* zinc-blende AlP in #216: BLYP long-wavelength transverse optical (TO) phonon frequency 413 cm⁻¹; vs expt.: zone-centre TO phonon = 439 cm⁻¹ (sphalerite, 298 K)